Computed values

| formula | case | functional | remark | adsorption energy for molecular (undissociated) adsorption, negative if favourable [eV] |
|---|---|---|---|---|
| SiOCH, modeled as methylated amorphous SiO2 with 2.8 Si-CH3 and 1.4 OH per nm² | hexamethyldisilazane adsorbed, 1.45 nm² surface unit cell | HSE06-D3(BJ)//r2SCAN+rVV10 | not checked against measurements; one patch of a glass that a learned potential made; the slab may have a lower form | -1.14 |